{"compound": "gas-phase ion-pair formation e⁻ + ScH(vinyl)2 → Sc(vinyl)2⁺ + H⁻ + e⁻", "method": "PBE0-D3(BJ)//ωB97X-D3(BJ)", "remark": "not checked against measurements", "thermodynamic threshold energy at 0 K [eV]": 7.97}